Simulation summary

- cubic magnesium zinc selenide (MgZn3Se4) (P-43m, No. 215), lithium incorporated on the magnesium sublattice, alloy with ordered site occupancies: DD-RSH-CAM closest lithium–selenium distance, charge state +1 2.34 angstrom, off-center displacement of Li (charge state +1) 0.43 angstrom